LaPd3Sb2 in C2/m, (201) surface by DFT (r2SCAN) => γ_surf 0.98 J/m2
Ti₄CuGa₅ in No. 123 by DFT (r2SCAN) => formation energy from the elements -0.43 eV/atom
Li5ICl4 in R-3m by DFT (r2SCAN) => ρ_calc 2.67 g/cm³, decomposition energy (negative if stable) 47 meV/atom, cohesive energy per atom 3.32 eV/atom
SrBe₃O₄ in No. 190 by DFT (r2SCAN) => formation energy from the elements -2.99 eV/atom
In₃₂BP₃₁(110) slab in No. 215 by DFT (r2SCAN) => γ_surf 0.69 J/m2
CaVO2 in R-3m by hybrid DFT (HSE06) => HSE06 bulk modulus 147 GPa, shear modulus (HSE06) 97 GPa, HSE06 Young's modulus 238 GPa
Cs₂PtAs₂(130) slab in No. 63 by DFT (r2SCAN) (remark: may be polar) => γ_surf 0.31 J/m2
W₂₄Mo₇Ge(111) slab in No. 225 by DFT (r2SCAN) => γ_surf 3.34 J/m2
face-centered cubic Rb(111) slab by r²SCAN+rVV10 => work function 2.32 eV; vs lab value: Rb (bcc, Im-3m): work function = 2.16 eV (polycrystal, photoelectric)
LiGe₂P₃ in No. 36 by DFT (r2SCAN) => atomic volume 20.5 Å³/atom
NaSr₂O(010) slab in No. 67 by DFT (r2SCAN) => γ_surf 0.28 J/m2
alpha-NiMoO4 in C2/m by r²SCAN+U => K_0 138 GPa
TaMoN in No. 129, neutral V_N center by DFT (r2SCAN) => change in net magnetic moment per vacancy 0.00 μ_B
MgTa₂Ru₃ in No. 164 by DFT (r2SCAN) => average surface energy of the equilibrium crystal shape 2.76 J/m2, flatness of the Wulff construction 1.02, Wulff shape elongation 1, Wadell sphericity of the Wulff polyhedron 0.97, E_f of a 5 nm nanoparticle -0.188 eV/atom
La₂₄ScTi₇O₄₈ in No. 8 by r²SCAN+U (remark: the magnetic order is undecided) => net spin moment 0.09 Bohr magnetons per atom
LaScGe₃ in No. 194 by DFT (r2SCAN) => formation energy from the elements -0.79 eV/atom